{"formula": "F-modified Cl-Si(111) (originally one Cl on each top Si, 0.9 F/nm² in place of Cl)", "case": "recoil ejection of F from the surface, F bonded to 1 surface Si atom and 0.46 Å lower than the highest atom, initial velocity along the outward normal, 1.15 nm² supercell, T = 0 K", "xc": "r²SCAN molecular dynamics", "remark": "this method missed its lab check on differences between elements' cohesive energies; from the kinematics of one elastic head-on hit from behind, so not a sputtering threshold", "minimum He ion energy to give the threshold recoil [eV]": 11.5, "minimum Ne ion energy to give the threshold recoil [eV]": 6.61, "minimum Ar ion energy to give the threshold recoil [eV]": 7.56, "minimum Kr ion energy to give the threshold recoil [eV]": 11.0, "minimum Xe ion energy to give the threshold recoil [eV]": 15.0, "minimum electron energy to give the threshold recoil [keV]": 54.3}
{"formula": "chlorinated monoclinic HfO2(-111), with 2.3 terminal Cl and 6.9 bridging Cl per nm²", "case": "recoil ejection of O from the surface, kick along the outward normal to the O atom, which has 4 O-Hf bonds to the surface and lies 3.14 Å below the highest atom, 1.31 nm² cell at 0 K", "xc": "r²SCAN molecular dynamics", "remark": "not checked against measurements; it probably has to squeeze past another atom; from the kinematics of one elastic head-on hit from behind, so not a sputtering threshold", "minimum He ion energy to give the threshold recoil [eV]": 21.0, "minimum Ne ion energy to give the threshold recoil [eV]": 13.6, "minimum Ar ion energy to give the threshold recoil [eV]": 16.4, "minimum Kr ion energy to give the threshold recoil [eV]": 25.0, "minimum Xe ion energy to give the threshold recoil [eV]": 34.7, "minimum electron energy to give the threshold recoil [keV]": 90.0}